r2SCAN+U+rVV10 gives Cl8Hg2NiTl2 in No. 12 a hole mass (along b) of 4.1 m_e, a hole mass (at 12° from [10−1]) of 4.9 m_e and a hole mass (along [101]) of 7.0 m_e.
r2SCAN+U+rVV10 predicts that Cl8H2KMn in No. 2 has a hole mass (at 15° from the normal to the ab plane) of 3.7 m_e, a hole mass (at 25° from [110]) of 4.9 m_e and a hole mass (at 21° from the normal to the bc plane) of 29 m_e.
r2SCAN+rVV10 gives FeSe3V in No. 4 a hole mass (along b) of 3.0 m_e, a hole mass (at 3° from a) of 3.4 m_e and a hole mass (at 3° from the normal to the ab plane) of 12 m_e.
r2SCAN predicts that Ca6F3N2O in No. 12 has a hole mass (along [101]) of 3.5 m_e, a hole mass (along b) of 9.3 m_e and a hole mass (along [10−1]) of 28 m_e.
r2SCAN predicts that K2CrF8 in C2/m has a hole mass (along b) of 13 m_e and a hole mass (along c) of 37 m_e.
r2SCAN+U predicts that Fe3(AsO4)2(O2)4 in P-1 has a hole mass (along b) of 2.9 m_e and a hole mass (at 5° from the normal to the bc plane) of 23 m_e.
r2SCAN+rVV10 predicts that AgCl6OsRb in No. 1 has a hole mass (along a) of 2.7 m_e and a hole mass (at 4° from the normal to the ac plane) of 35 m_e.
r2SCAN+U gives Co3F4O2 in No. 14 a hole mass (at 3° from c) of 7.1 m_e.
r2SCAN+rVV10 predicts that CrF2O2 in No. 12 has a hole mass (along c) of 0.36 m_e and a hole mass (normal to the bc plane) of 18 m_e.
r2SCAN gives AuO6PtSb in No. 15 a hole mass (along b) of 1.6 m_e, a hole mass (at 6° from the normal to the ab plane) of 2.1 m_e and a hole mass (at 6° from a) of 3.0 m_e.
r2SCAN gives Ag2GeNiS4 in No. 1 a hole mass (at 17° from the normal to the ac plane) of 0.20 m_e and a hole mass (at 8° from a) of 1.1 m_e.
r2SCAN+U gives GeMnO3 in No. 51 a hole mass (along a) of 2.4 m_e, a hole mass (along b) of 15 m_e and a hole mass (along c) of 19 m_e.